{"formula": "triclinic InSnSe3", "sg": "P-1", "case": "neutral Se(In) defect, 30-atom cell, from the pure elements", "xc": "DFT-LDA", "remark": "doubtful: it includes the strain energy of another functional's geometry", "energy of formation [eV]": 2.0}
{"formula": "monoclinic Hf3ZrS6Se2", "sg": "Pm", "case": "neutral Vac(Se) defect (next to 1 Hf and 2 Zr), 24-atom cell", "xc": "HSE06+D3(BJ)", "remark": "doubtful: the moment doesn't fit the electron count, so bands are partly filled on this k-mesh", "calculated widest band gap in the vicinity of the Fermi level [eV]": 0.526, "calculated occupied-unoccupied gap [eV]": 0.000, "total spin magnetic moment of the cell [μB]": 1.5, "maximum local spin moment [μB]": 0.237}
{"formula": "monoclinic AuHgS", "sg": "C2/m", "xc": "GGA-PBEsol", "calculated VBM–CBM gap [eV]": 0.4}
{"formula": "monoclinic NbMo2Se6", "sg": "Cm", "xc": "HSE06+D3(BJ)", "N(E) within ~0.2 eV of EF [states/eV per atom]": 0.304}
{"formula": "tetragonal Ta2S", "sg": "P4/nmm", "case": "ultrathin sheet, 1 layer", "xc": "r2SCAN+SOC", "N(E) within ~0.2 eV of EF [states/eV per atom]": 0.593}
{"formula": "monoclinic OsRuP4", "sg": "P2/m", "case": "(110) facet, 5.0 Å film", "xc": "HSE", "electron affinity χ [eV]": 4.5}
{"formula": "VCo3Ga2", "sg": "P4/mmm", "case": "(101) surface, 10.4 Å film", "xc": "vdW-DF2", "remark": "doubtful: it includes the strain energy of another functional's geometry", "surface formation energy [J/m²]": 1.5}
{"formula": "CaMg2Cu4", "case": "slab model of the (100) surface, about 13 Å thick (on the ordered crystal's own axes), with Ag for the outermost Cu", "xc": "HSE", "N(E) within ~0.2 eV of EF [states/eV per atom]": 0.344}